## cubic potassium metatantalate (KTaO3) in Pm-3m, no. 221, external pressure of 4 GPa
TASK results
computed band gap: 3.2 eV
lab value: KTaO3 (Pm-3m): band gap = 3.5 eV (n-type)